First-principles data

| Formula | Case | Theory | Remark | gas-phase electronic contribution to the activation free energy at 25 °C [kJ/mol] | Implicit solvation contribution to the free energy barrier at 25 °C [kJ/mol] | ZPE correction to the activation free energy at 25 °C [kJ/mol] | Thermal enthalpy term ΔH‡_therm of the Gibbs energy of activation at 25 °C [kJ/mol] | -TΔS term in the Gibbs free energy barrier at 25 °C [kJ/mol] |
|---|---|---|---|---|---|---|---|---|
| Si-Si bond breaking by a pair of HF molecules in water for silicon modeled as a Si(OH)3-SiH3 cluster | 3 additional explicit water molecules, 1 M preassociated etchant, associative pathway | ωB97M-V/SMD//B3LYP-D4 | this method missed its lab check | 71.9 | -45.2 | 3.4 | 1.3 | 47.2 |